First-principles data

optB88-vdW//rev-vdW-DF2 gives the reaction SiCl4* → SiCl3* + Cl* on Si-terminated C54-TiSi2(111) precovered with 10.3 Cl per nm² (1.36 nm² cell) (remark: the same calculation in rev-vdW-DF2 missed its lab check on clean surfaces' barriers; the layer has a lower arrangement that the search missed; the barrier may be too high, as the path starts above the reactants' lowest state; the surface itself rearranges; counts from the reactant's rearranged layer; the top may be too high, as its layer is in a higher form than the reactant's; may include a further rebuilding of the surface; the barrier may be too low, as DFT didn't follow the whole path) an energy of the activated complex relative to the reactant in the gas phase of 1.61 eV.

r2SCAN+rVV10 gives initially bare Ru(10-10), after adsorbing 13.1 H per nm² (0.92 nm² cell) (remark: from a provisional projection; r2SCAN+rVV10's magnetism here may be an artefact) an average ICOHP of the H-Ru bonds for added H coordinated to 3 Ru of -1.52 eV and an avg. H-Ru bond order from ICOBI, added H on 3 Ru of 0.22.

DFT-r2SCAN predicts that an O atom (bonded to 2 Ga; 2.71 Å from the defect) at an O vacancy (charge 0; the missing O was bonded to 3 Ga; nearest metals Ga at 1.4 Å, Ga at 1.6 Å, Ga at 2.0 Å, Ga at 2.8 Å and Zn at 3.1 Å) in amorphous gallium zinc oxide with an atomic Ga:Zn ratio of 5:1 (remark: such values missed their lab check; a learned potential made the glass; the sign means little, as η is near 1) has a NQCC C_Q for ¹⁷O of -4.31 MHz and an EFG tensor asymmetry of 0.96.

DFT-PBEsol predicts that perovskite SrHfO3 with 1 Zn for Hf and 2 Nb for Hf in 8 formula units (lowest arrangement found, stress-free, space group P-1, pseudocubic axes a ≤ b ≤ c, single domain at 0 K and fixed strain) (remark: the same calculation in r2SCAN+rVV10 missed its lab check) has a static relative permittivity εr (lowest principal value) of 36.1, an intermediate principal static dielectric constant of 39.3 and a largest principal static dielectric constant of 47.1.

rev-vdW-DF2 gives the reaction Ir(cod)(Cp)* → Ir(cyclo[CCH2CH2CHCHCH2CH2CH])(Cp)* + H* on Ir(111) precovered with 5.6 NH per nm² (1.61 nm² cell, cod: 1,5-cyclooctadiene) (remark: this method missed its lab check on clean surfaces' barriers; the layer has a lower arrangement that the search missed; the layer rearranges into a higher form than its reference, and a lower one may exist; the search may have missed a lower arrangement of the layer; it binds differently on the clean surface) a transition-state energy relative to that on the clean surface, both referenced to the gas phase of 1.18 eV.

LAK on r2SCAN geometries predicts that an O atom (bonded to 1 Ga and 3 Zn; 3.95 Å from the defect) at an O vacancy holding one H (charge +1; as H on metal; the missing O was bonded to 1 Ga and 3 Zn; nearest metals Ga at 1.8 Å, Zn at 2.1 Å, Zn at 2.6 Å, Zn at 2.8 Å and Ga at 3.2 Å) in amorphous gallium zinc oxide with an atomic Ga:Zn ratio of 1:5 (remark: such values missed their lab check; a learned potential made the glass) has a NQCC C_Q for ¹⁷O of -2.25 MHz.

r2SCAN+rVV10 gives the etch step SOCl2(g) → Cl (on 1 Si) + SOCl (on 1 N and 1 Si) (SOCl2 breaking its S-Cl bond) on clean (0001)-oriented β-Si₃N₄ surface (in-plane cell area of 1.50 nm²) (remark: a lower product lies off this path; the surface is metastable, as it has a lower form) a μ⊥(products adsorbed) − μ⊥(initial surface) per cell, positive toward the vacuum of 0.18 e Å.

HISS gives the C_O–Hᵢ pair in ordered Hf₀.₅Zr₀.₅O₂ [Pc] (on the O sublattice with 1 Hf and 2 Zr neighbours, average bond length 2.11 Å, total magnetization 0 μB for q = +1 and 1 μB for q = 0) (remark: a lower electronic state was found; one charge is never the lowest (negative U); from an extrapolated curve; such values missed their lab check) a Franck–Condon energy EFC in final charge state 0, from the ground-state geometry of initial charge state +1 of 3.63 eV.